Calculated properties

* thermal (plasma-free) ALD of Mo on Mo(111), MoO2Cl2 + SiH4 chemistry, doses: 10 Pa for 2 s then 100 Pa for 10 s, with 5 s purges: a mean-field microkinetic model on RPBE//rev-vdW-DF2 (worse than guessing on published processes) (remark: this model missed its lab check; some by-products' volatility is assumed; a real surface may go on oxidising; no growth of Mo, with solid SiO2 favoured; that may be false, as this functional puts deposition too far uphill) net Mo growth per cycle (100 °C) 0.00 atoms/nm², net Mo growth per cycle (200 °C) 0.00 atoms/nm², net Mo growth per cycle (300 °C) 0.00 atoms/nm², net Mo growth per cycle (400 °C) 0.015 atoms/nm²
* thermal ALD MoSi2 (substrate: hexagonal MoSi2(10-11), termination: Si, pulse order: MoO2Br2, SiH4), doses: 10 Pa for 2 s then 100 Pa for 10 s, with 5 s purges: a mean-field microkinetic model on RPBE//rev-vdW-DF2 (worse than guessing on published processes) (remark: this model missed its lab check; some by-products' volatility is assumed; saturation is unsure, as dense layers rebuild the surface; no growth of MoSi2, with solid SiO2 favoured; that may be false, as this functional puts deposition too far uphill; not yet steady) net Mo growth per cycle (400 °C) 0.023 atoms/nm², net Si growth per cycle (400 °C) 0.045 atoms/nm²
* thermal ALD of Mo5Si3 on Si-terminated Mo5Si3(110) from MoI4, then SiH3Cl, doses: 10 Pa for 2 s then 100 Pa for 10 s, with 5 s purges: a mean-field microkinetic model on optB88-vdW//rev-vdW-DF2 (worse than guessing on published processes) (remark: this model missed its lab check; growth from the precursor alone may be false; some by-products' volatility is assumed; unlimited, CVD-like growth from an endless supply of gas, off the film's composition) net Mo growth per cycle (400 °C) 0.27 atoms/nm², net Si growth per cycle (400 °C) 0.53 atoms/nm²